Calculated properties

DFT (r2SCAN) gives orthorhombic Ru3Mo in Pmm2 an intraband plasma frequency of 6.73 eV, a v_F,rms of 5.09 ×10⁵ m/s, a resistivity–mean free path product (ρλ) of 6.08 ×10⁻¹⁶ Ω m², a lowest Drude plasma frequency of 6.15 eV, a maximum plasma frequency of 7.42 eV and a best-axis ρλ of 5.04 ×10⁻¹⁶ Ω m². DFT (r2SCAN) predicts that orthorhombic IrRuY2Ge2 in Pmc2_1 has an intraband plasma frequency of 2.32 eV, a v_F,rms of 2.95 ×10⁵ m/s, a resistivity–mean free path product (ρλ) of 29.1 ×10⁻¹⁶ Ω m², a lowest Drude plasma frequency of 1.59 eV, a maximum plasma frequency of 2.96 eV and a best-axis ρλ of 17.4 ×10⁻¹⁶ Ω m².